Calculated properties

[rev-vdW-DF2] Al(CH3)3 adsorbed on Mo(321) with a precoverage of 7.2 CH3 nm⁻², simulation cell of 1.11 nm² in the surface plane (remark: it may split as it lands; the search may have missed a lower arrangement of the layer): longest Al-C bond length within the adsorbate = 1.98 Å
[rev-vdW-DF2] Al(C2H5)3Cl adsorbed on the Al/Ru-terminated RuAl(110) surface (remark: a bond is so stretched that an adsorbate may be little more than its pieces; some starts fell apart, so it may be short-lived): longest Al-C bond length within the adsorbate = 2.46 Å, longest C-C bond length within the adsorbate = 1.54 Å, C-H bond length within the adsorbate = 1.20 Å, Al-H bond length within the adsorbate = 2.02 Å